Computed values

* SrSi$_7$N$_{10}$ (Pc, #7): r²SCAN percent change of axes for 1 percent of volume (a) 0.30, percent change of axes for 1 percent of volume (b) 0.34, percent change of axes for 1 percent of volume (c) 0.31
* PrZn$_2$ (Imma, #74): r²SCAN percent change of axes for 1 percent of volume (a) 0.19, percent change of axes for 1 percent of volume (b) 0.24, percent change of axes for 1 percent of volume (c) 0.58
* Ag$_2$BeSiS$_4$ (I$\bar{4}$, #82): r²SCAN percent change of axes for 1 percent of volume (a) 0.26, percent change of axes for 1 percent of volume (c) 0.48
* PbCl2-type BaBrCl: r2SCAN+rVV10 percent change of axes for 1 percent of volume (a) 0.38, percent change of axes for 1 percent of volume (b) 0.30, percent change of axes for 1 percent of volume (c) 0.32
* La$_3$Ru$_8$B$_6$ (Fmmm, #69): r²SCAN (remark: In frozen waves, with the same functional and other k-points, the mode nearest to the one at 38i cm⁻¹ lies at 5, so that frequency is doubtful) percent change of axes for 1 percent of volume (a) 0.33, percent change of axes for 1 percent of volume (b) 0.35, percent change of axes for 1 percent of volume (c) 0.32
* CdV$_2$O$_6$ (C2/m, #12): r²SCAN percent change of axes for 1 percent of volume (a) 0.67, percent change of axes for 1 percent of volume (b) -0.01, percent change of axes for 1 percent of volume (c) 0.19
* 3R-MoS$_2$ (R3m, #160): r2SCAN+rVV10 percent change of axes for 1 percent of volume (a) 0.09, percent change of axes for 1 percent of volume (c) 0.83
* L10 PdZn (P4/mmm, #123): r²SCAN percent change of axes for 1 percent of volume (a) 0.29, percent change of axes for 1 percent of volume (c) 0.41
* ikunolite (Bi$_4$S$_3$) (R$\bar{3}$m, #166): r2SCAN+rVV10 percent change of axes for 1 percent of volume (a) 0.03, percent change of axes for 1 percent of volume (c) 0.94
* y-Y$_2$Si$_2$O$_7$: r²SCAN percent change of axes for 1 percent of volume (a) 0.35, percent change of axes for 1 percent of volume (b) 0.32, percent change of axes for 1 percent of volume (c) 0.35
* TiW (P21/m): r²SCAN percent change of axes for 1 percent of volume (a) 0.27, percent change of axes for 1 percent of volume (b) 0.31, percent change of axes for 1 percent of volume (c) 0.41
* Ta4NiP (P4/mcc): r²SCAN percent change of axes for 1 percent of volume (a) 0.33, percent change of axes for 1 percent of volume (c) 0.35
* Sr$_5$CaO$_6$ (C2/m, #12): r²SCAN percent change of axes for 1 percent of volume (a) 0.33, percent change of axes for 1 percent of volume (b) 0.34, percent change of axes for 1 percent of volume (c) 0.33
* Y$_3$Si (Pnma, #62): r²SCAN percent change of axes for 1 percent of volume (a) 0.21, percent change of axes for 1 percent of volume (b) 0.38, percent change of axes for 1 percent of volume (c) 0.41
* C14 ZrAl$_2$: r²SCAN percent change of axes for 1 percent of volume (a) 0.32, percent change of axes for 1 percent of volume (c) 0.35
* Ca3Ga5 (Cmcm): r²SCAN percent change of axes for 1 percent of volume (a) 0.30, percent change of axes for 1 percent of volume (b) 0.35, percent change of axes for 1 percent of volume (c) 0.35
* lukechangite Na$_3$Ce$_2$(CO$_3$)$_4$F: r2SCAN+U percent change of axes for 1 percent of volume (a) 0.27, percent change of axes for 1 percent of volume (c) 0.46
* α-WB: r²SCAN percent change of axes for 1 percent of volume (a) 0.33, percent change of axes for 1 percent of volume (c) 0.33
* LaPdSb$_2$ (P4/nmm, #129): r2SCAN+rVV10 percent change of axes for 1 percent of volume (a) 0.30, percent change of axes for 1 percent of volume (c) 0.41
* CsScCl$_3$ (P6$_3$/mmc, #194): r2SCAN+rVV10 (remark: In frozen waves, with the same functional and other k-points, the mode nearest to the one at 273 cm⁻¹ lies at 291, so that frequency is doubtful) percent change of axes for 1 percent of volume (a) 0.41, percent change of axes for 1 percent of volume (c) 0.18
* HfNb$_2$C$_3$ (P$\bar{3}$m1, #164): r²SCAN percent change of axes for 1 percent of volume (a) 0.34, percent change of axes for 1 percent of volume (c) 0.31
* MnCrF$_5$ (C2/c, #15): r2SCAN+U percent change of axes for 1 percent of volume (a) 0.30, percent change of axes for 1 percent of volume (b) 0.41, percent change of axes for 1 percent of volume (c) 0.32
* CdGaPS (R3m, #160): r²SCAN percent change of axes for 1 percent of volume (a) 0.37, percent change of axes for 1 percent of volume (c) 0.27
* Bi$_8$Te$_9$ (R$\bar{3}$m, #166): r2SCAN+rVV10 percent change of axes for 1 percent of volume (a) 0.17, percent change of axes for 1 percent of volume (c) 0.65